Calculations on BiMgRb [P4/nmm] with TPSS yield a mean electron effective mass of 0.07 electron masses.